{"compound": "Cs₃LaI₆", "space_group": "P4₂/m", "method": "r2SCAN+rVV10", "electron density of states mass [m_e]": 31, "effective density of conduction states at 300 K [per cm³]": 4.3e+21, "distance to the next conduction band [eV]": 0.00, "hole mass [m_e]": 10, "hole density of states mass [m_e]": 11, "effective density of valence states at 300 K [per cm³]": 9.5e+20}
{"compound": "CsLiNbF₆", "space_group": "P312", "method": "DFT (r2SCAN)", "electron density of states mass [m_e]": 19, "effective density of conduction states at 300 K [per cm³]": 2e+21, "distance to the next conduction band of its spin [eV]": 0.00, "distance to the conduction bottom of the other spin [eV]": 0.46, "hole density of states mass [m_e]": 26, "effective density of valence states at 300 K [per cm³]": 3.4e+21}
{"compound": "melilite-type Ba₂MgSi₂O₇", "method": "DFT (r2SCAN)", "electron density of states mass [m_e]": 0.49, "effective density of conduction states at 300 K [per cm³]": 8.6e+18, "distance to the next conduction band [eV]": 0.96, "hole mass [m_e]": 8.8, "hole density of states mass [m_e]": 15, "effective density of valence states at 300 K [per cm³]": 1.5e+21}
{"compound": "Cs₂CrTiS₄", "space_group": "Fddd", "method": "r2SCAN+rVV10", "electron density of states mass [m_e]": 1.3, "effective density of conduction states at 300 K [per cm³]": 3.6e+19, "distance to the next conduction band of its spin [eV]": 0.07, "distance to the conduction bottom of the other spin [eV]": 0.43, "hole mass [m_e]": 6.2, "hole density of states mass [m_e]": 8.5}
{"compound": "C₁₃H₉BrF₅N", "space_group": "Pc", "method": "r2SCAN+rVV10", "electron density of states mass [m_e]": 2.2, "effective density of conduction states at 300 K [per cm³]": 8e+19, "distance to the next conduction band [eV]": 0.01, "hole mass [m_e]": 29, "hole density of states mass [m_e]": 17, "effective density of valence states at 300 K [per cm³]": 1.8e+21}
{"compound": "Ba₂CoTaO₆", "space_group": "I4/mmm", "method": "r2SCAN+U", "electron density of states mass [m_e]": 9.1, "effective density of conduction states at 300 K [per cm³]": 6.9e+20, "distance to the next conduction band of its spin [eV]": 0.00, "hole mass [m_e]": 1.4, "hole density of states mass [m_e]": 2.0, "effective density of valence states at 300 K [per cm³]": 7.3e+19}
{"compound": "Nd₄Zr₃O₁₂", "space_group": "P1̄", "method": "DFT (r2SCAN)", "electron density of states mass [m_e]": 2.5, "effective density of conduction states at 300 K [per cm³]": 9.7e+19, "distance to the next conduction band [eV]": 0.39, "hole mass [m_e]": 5.8, "hole density of states mass [m_e]": 11, "effective density of valence states at 300 K [per cm³]": 8.8e+20}
{"compound": "PdCrF₆", "space_group": "P1̄", "method": "r2SCAN+U", "electron density of states mass [m_e]": 27, "effective density of conduction states at 300 K [per cm³]": 3.4e+21, "distance to the next conduction band of its spin [eV]": 0.33, "hole mass [m_e]": 4.2, "hole density of states mass [m_e]": 6.3, "effective density of valence states at 300 K [per cm³]": 4e+20}
{"compound": "AlNbO₄", "space_group": "Pbcn", "method": "DFT (r2SCAN)", "electron density of states mass [m_e]": 2.7, "effective density of conduction states at 300 K [per cm³]": 1.1e+20, "distance to the next conduction band [eV]": 0.00, "hole mass [m_e]": 1.8, "hole density of states mass [m_e]": 2.9, "effective density of valence states at 300 K [per cm³]": 1.2e+20}
{"compound": "Sr₃Cu₂Sc₂O₅S₂", "space_group": "I4/mmm", "method": "DFT (r2SCAN)", "electron density of states mass [m_e]": 0.42, "effective density of conduction states at 300 K [per cm³]": 6.9e+18, "distance to the next conduction band [eV]": 0.31, "hole mass [m_e]": 1.5, "hole density of states mass [m_e]": 4.1, "effective density of valence states at 300 K [per cm³]": 2.1e+20}
{"compound": "Na4NdPu3S8", "space_group": "R-3m", "method": "DFT (r2SCAN)", "electron density of states mass [m_e]": 15, "effective density of conduction states at 300 K [per cm³]": 1.5e+21, "distance to the next conduction band of its spin [eV]": 0.00, "distance to the conduction bottom of the other spin [eV]": 0.78, "hole mass [m_e]": 45, "hole density of states mass [m_e]": 16}
{"compound": "MnF₃", "space_group": "P1̄", "method": "r2SCAN+U", "electron density of states mass [m_e]": 1.3, "effective density of conduction states at 300 K [per cm³]": 3.8e+19, "distance to the next conduction band of its spin [eV]": 0.01, "distance to the conduction bottom of the other spin [eV]": 2.76, "hole mass [m_e]": 1.4, "hole density of states mass [m_e]": 1.8}
{"compound": "Na4(AsO4)(OH)", "space_group": "Pnma", "method": "DFT (r2SCAN)", "electron density of states mass [m_e]": 0.47, "effective density of conduction states at 300 K [per cm³]": 8.2e+18, "distance to the next conduction band [eV]": 1.83, "hole mass [m_e]": 26, "hole density of states mass [m_e]": 26, "effective density of valence states at 300 K [per cm³]": 3.2e+21}
{"compound": "Al(SH)S", "space_group": "Pm", "method": "r2SCAN+rVV10", "electron density of states mass [m_e]": 1.2, "effective density of conduction states at 300 K [per cm³]": 3.3e+19, "distance to the next conduction band [eV]": 0.09, "hole mass [m_e]": 1.5, "hole density of states mass [m_e]": 2.2, "effective density of valence states at 300 K [per cm³]": 8.5e+19}
{"compound": "UVO5", "space_group": "Pbcm", "method": "r2SCAN+U", "electron density of states mass [m_e]": 3.7, "effective density of conduction states at 300 K [per cm³]": 1.8e+20, "distance to the next conduction band of its spin [eV]": 0.00, "hole density of states mass [m_e]": 26, "effective density of valence states at 300 K [per cm³]": 3.4e+21, "distance to the next valence band of its spin [eV]": 0.00}
{"compound": "BaTm₂ZnO₅", "space_group": "Pnma", "method": "DFT (r2SCAN)", "electron density of states mass [m_e]": 0.81, "effective density of conduction states at 300 K [per cm³]": 1.8e+19, "distance to the next conduction band [eV]": 0.04, "hole mass [m_e]": 1.1, "hole density of states mass [m_e]": 1.8, "effective density of valence states at 300 K [per cm³]": 6.1e+19}
{"compound": "C₁₈H₂₈N₂O₉", "space_group": "C2", "method": "r2SCAN+rVV10", "electron density of states mass [m_e]": 7.7, "effective density of conduction states at 300 K [per cm³]": 5.4e+20, "distance to the next conduction band [eV]": 0.14, "hole mass [m_e]": 8.1, "hole density of states mass [m_e]": 5.7, "effective density of valence states at 300 K [per cm³]": 3.4e+20}
{"compound": "Y₃GaS₆", "space_group": "Cmc2₁", "method": "DFT (r2SCAN)", "electron density of states mass [m_e]": 1.8, "effective density of conduction states at 300 K [per cm³]": 6e+19, "distance to the next conduction band [eV]": 0.00, "hole mass [m_e]": 0.92, "hole density of states mass [m_e]": 1.8, "effective density of valence states at 300 K [per cm³]": 6e+19}
{"compound": "Li₄BaB₂N₄", "space_group": "P1̄", "method": "DFT (r2SCAN)", "electron density of states mass [m_e]": 1.9, "effective density of conduction states at 300 K [per cm³]": 6.4e+19, "distance to the next conduction band [eV]": 0.18, "hole mass [m_e]": 1.6, "hole density of states mass [m_e]": 2.4, "effective density of valence states at 300 K [per cm³]": 9.1e+19}
{"compound": "Ca₂HfSnO₆", "space_group": "P2₁/c", "method": "DFT (r2SCAN)", "electron density of states mass [m_e]": 0.76, "effective density of conduction states at 300 K [per cm³]": 1.7e+19, "distance to the next conduction band [eV]": 0.04, "hole mass [m_e]": 4.1, "hole density of states mass [m_e]": 11, "effective density of valence states at 300 K [per cm³]": 9.1e+20}
{"compound": "RaEuHfSnO6", "space_group": "F-43m", "method": "DFT (r2SCAN)", "electron density of states mass [m_e]": 0.21, "effective density of conduction states at 300 K [per cm³]": 2.5e+18, "distance to the next conduction band of its spin [eV]": 0.71, "distance to the conduction bottom of the other spin [eV]": 0.16, "hole mass [m_e]": 29, "hole density of states mass [m_e]": 27}
{"compound": "SrSO₄", "space_group": "I4₁/a", "method": "DFT (r2SCAN)", "electron density of states mass [m_e]": 0.47, "effective density of conduction states at 300 K [per cm³]": 8e+18, "distance to the next conduction band [eV]": 0.65, "hole mass [m_e]": 4.4, "hole density of states mass [m_e]": 9.2, "effective density of valence states at 300 K [per cm³]": 7e+20}
{"compound": "Fr₂PaI₆", "space_group": "Fm3̄m", "method": "r2SCAN+rVV10", "electron density of states mass [m_e]": 11, "effective density of conduction states at 300 K [per cm³]": 8.9e+20, "distance to the next conduction band of its spin [eV]": 0.00, "hole density of states mass [m_e]": 19, "effective density of valence states at 300 K [per cm³]": 2.1e+21, "distance to the next valence band of its spin [eV]": 1.45}
{"compound": "Cs₂CeBr₂Cl₄", "space_group": "I4/mmm", "method": "r2SCAN+rVV10", "electron density of states mass [m_e]": 39, "effective density of conduction states at 300 K [per cm³]": 6e+21, "distance to the next conduction band [eV]": 0.20, "hole mass [m_e]": 2.0, "hole density of states mass [m_e]": 4.8, "effective density of valence states at 300 K [per cm³]": 2.7e+20}